Simulation summary

Within DFT (r2SCAN), Ca1 Cd2 Mg1 Sc8 Zn4 (P2/m) is found to have a mean distance between the calcium site and the 8 closest atoms of 3.156 Å.